ωB97M-V//r2SCAN+rVV10 gives the etch step (*Si)2(*SiH)SiH + H2(g) → (*Si)(*SiH)SiH2 + *SiH (H2 breaking the Si-Si back bond) on Si(100)-(2×1), with one H on each dimer atom (1.18 nm² cell) (remark: r2SCAN+rVV10 missed its lab check on barriers) an Ea from the adsorbed state of 2.88 eV, a ΔETS (relative to the separated reactants) of 2.80 eV, a reverse barrier of 2.36 eV and an effective activation energy Ea,eff (largest uphill climb from any state to a later one) of 2.88 eV.